DFT results

Crystal	Space group	Theory	Bulk modulus B [GPa]
Ni3Zr5	No. 123	DFT-r2SCAN	126
CaCo2SiSn	No. 107	MACE-MPA-0 (machine-learned potential)	105
SrCa2TeSe2	Cm	PET-OMat-S (machine-learned potential)	41
MoNbPd	No. 129	PET-OMAD-S (machine-learned potential)	214